First-principles data

ordered AlTlS₀.₅Se₁.₅ (space group #156), -3% (0001) biaxial strain, out-of-plane dimension fixed; WC; strain energy 19.32 meV/atom; half-trace of the in-plane stress tensor (compression negative) -4.768 GPa
Ag₂CdGeSeTe₃ (space group #8), under uniaxial strain of -1% in the [100] direction; SG4; strain energy 0.355 meV/atom; uniaxial stress (+ tensile, − compressive) -0.366 GPa
ordered GaAs₀.₅Sb₀.₅ (space group #156), under uniaxial strain of -1.2% in the [112̄0] direction; r²SCAN; strain energy 1.019 meV/atom; uniaxial stress (+ tensile, − compressive) -1.084 GPa
Cs3RbTe2 (space group P-4m2), +1.5% biaxial strain in the (001) plane, other dimensions held; r²SCAN+D3(BJ); strain energy 2.076 meV/atom; half-trace of the in-plane stress tensor (compression negative) 0.378 GPa
Cd3ZnS3Te (space group Pm), -0.5% biaxial strain in the (010) plane; r²SCAN; strain energy 0.336 meV/atom; half-trace of the in-plane stress tensor (compression negative) -0.414 GPa
gallium(II) sulfide (GaS) (space group #166), under uniaxial strain of -3% in the [112̄0] direction; rev-vdW-DF2; strain energy 6.450 meV/atom; uniaxial stress (+ tensile, − compressive) -3.191 GPa
PtPdSe₄ (space group #14), +1.5% (001) biaxial strain; r²SCAN+rVV10; strain energy 5.107 meV/atom; half-trace of the in-plane stress tensor (compression negative) 2.424 GPa
Na₂PbHgCl₆ (space group #146), under uniaxial strain of -1.5% in the [11̄00] direction; r²SCAN; strain energy 0.380 meV/atom; uniaxial stress (+ tensile, − compressive) -0.300 GPa
ordered Sn₀.₅Ge₀.₅S₀.₅Te₀.₅ (space group #6), +1% (100) biaxial strain; rev-vdW-DF2; strain energy 0.957 meV/atom; half-trace of the in-plane stress tensor (compression negative) 0.505 GPa
10H-zinc sulphide, +0.75% (112̄0) biaxial strain; r²SCAN; strain energy 0.965 meV/atom; half-trace of the in-plane stress tensor (compression negative) 1.056 GPa
cadmium oxide (CdO) (space group #87), under uniaxial strain of +1.2% in the [100] direction; r²SCAN; strain energy 0.364 meV/atom; uniaxial stress (+ tensile, − compressive) 0.531 GPa
ordered Sn₀.₄Ge₀.₆Se₀.₂Te₀.₈ (space group #160), -0.8% (112̄0) biaxial strain; rVV10; strain energy 0.859 meV/atom; half-trace of the in-plane stress tensor (compression negative) -0.580 GPa